DFT results

Calculations on a freestanding 0.62 nm (010) film of orthorhombic TiSi2 (Fddd) (a < b < c, 9 atomic layers thick, both surfaces Si-terminated and cut 0.72 Å above the next Ti layer, ordered O adlayer of 4.9 atoms/nm² on the top surface) with r2SCAN yield a z(O) − z(highest film atom) of 0.85 Å, a closest contact distance from adsorbed oxygen to any silicon atom of 1.66 Å and a closest contact distance from adsorbed oxygen to any titanium atom of 1.87 Å.